Calculated properties

With HSE06, we obtain for full-Heusler AlFe2Ta a calculated smallest direct gap of 1.810 eV.

With LDA, we obtain for rhombohedral AlIn4As4Sb (R3m, No. 160) a volume of 27.7 Å³/atom.

With HSE06, we obtain for orthorhombic AuCs2As (Cmcm, No. 63) (pressure: 6 GPa) a calculated band gap of 1.13 eV.

Calculations on orthorhombic CuRhZr4 (Cmmm, No. 65) with rev-vdW-DF2 yield a density of states within about 0.2 eV of the Fermi level of 0.574 states/eV per atom.

With SevenNet-0 (machine-learned potential), we obtain for rhombohedral FeMn3Ti2 (R-3m, No. 166) a lowest optical phonon at the zone centre (negative if imaginary) of 117.2 cm⁻¹.

With PBEsol, we obtain for BaPtBiO6 (P312) (+1% uniaxial strain along [11-20]) a density of states within about 0.2 eV of the Fermi level of 0.826 states/eV per atom, an energy relative to the unstrained cell of 0.426 meV/atom and a uniaxial stress, positive in tension of 0.881 GPa.

Calculations on monoclinic SnCu2O2 (C2/c, No. 15) (with the lattice vectors of Cu2PbO2) with PBEsol (remark: without LO-TO splitting) yield a top optical phonon of 556 cm-1.

Calculations on orthorhombic Au2CuTa4 (Cmmm, No. 65) (with the lattice vectors of Ta4CuNi2) with EAM (force field) (remark: without LO-TO splitting) yield a top optical phonon of 334 cm-1.

With PBEsol+DMFT, we obtain for Fe2Al3 (P-3m1) (on the lattice of Fe2Ga3) a largest lasting moment of a d shell in the paramagnet of 0.992 μB, a largest instantaneous moment of a d shell of 1.927 μB and a mass enhancement of the quasiparticles of 2.276.

Calculations on monoclinic Tl2Li2STe3 (C2, No. 5) (biaxial ε_∥ = +1%, (001) plane) with r²SCAN yield an energy relative to the unstrained cell of 0.783 meV/atom and a mean in-plane stress, positive in tension of 0.399 GPa.

Calculations on monoclinic SnNiCu2O4 (P2/m, No. 10) with PBEsol yield a volume of 12.0 Å³/atom.

Calculations on rhombohedral Zn5Be2S5Te2 (R3m, No. 160) with PET-OMat-S (machine-learned potential) yield an energy of formation of -0.65 eV/atom.